First-principles data

TPSS gives HfVO4 in No. 113 (FM spin arrangement) a calculated energy gap of 0.00 eV.

PBEsol predicts that Na2WO4 in No. 227 (ε_biax = +1.6% in the (001) plane) has a calculated energy gap of 4.85 eV.